Compound, Case, Functional, Remark, Result
C diffusion along the coincidence interface between Cu (111) and W (110), "domain matching at 10:8 surface unit cells, 5.3° twist, W carrying strains of -0.3% and -2.3%", RPBE, the same calculation in r2SCAN missed its lab check; an idealized interface, C interstitial migration barrier along [-101] 1.12 eV; C interstitial migration barrier along [1-21] 1.10 eV
reaction Ni(CH2CHCH2)(Cp)* → Ni(CH2CHCH)(Cp)* + H* on Ni/Si-terminated NiSi(111) precovered with 5.2 Cl per nm², slab cell with a surface area of 1.16 nm², harmonic transition-state theory on RPBE//rev-vdW-DF2, "the layer rearranges into a higher form than its reference, and a lower one may exist; the search may have missed a lower arrangement of the layer; the barrier may be too low, as DFT didn't follow the whole path; may be too fast, as any rise to the separated fragments isn't counted; the reactant is unbound in this method, so this means little", log10(k_f/s⁻¹) at 200 °C -2.4; log10(k_f/s⁻¹) at 300 °C 0.0; log10(k_f/s⁻¹) at 400 °C 1.7
amorphous oxide with a metal composition of In:Ga:Zn = 2:3:1, "In atom (neighbours O at 2.12, 2.13 and 2.20 Å; H at 1.93 Å; nearest metal Ga at 2.85 Å; 1.93 Å from the defect) at an O vacancy holding one H (charge 0; as H on metal; the missing O was bonded to 2 In, 1 Ga and 1 Zn; nearest metals In at 2.0 Å, Zn at 2.2 Å, Ga at 2.4 Å, In at 2.9 Å and Ga at 3.5 Å)", LAK on r2SCAN geometries, a learned potential made the glass; it may ionize in a larger cell; this form is never the stable one in HSE06, N_s↑ − N_s↓ in the atom's PAW sphere 0.021 electrons; α minus β p-electron population in the atom's PAW sphere 0.055 electrons; d spin density integrated over the atom's PAW sphere 0.015 electrons
•C≡Si3 center with O added close to the SiO2/4H-SiC{0001} interface, "1.0 Å from the SiO2/4H-SiC(000-1) C-face interface (interface 2), on the 4H-SiC side", HSE, one site in one model, "net spin moment of the cell at charge +1 2 μ_B; shortest bond length of the O atom, to C, charge state +1 1.249 Å; intrinsic atomic orbital (IAO) partial charge of O in charge state +1 -0.22 e; max. Hirshfeld spin per atom (O, q = +1) 0.75 μ_B"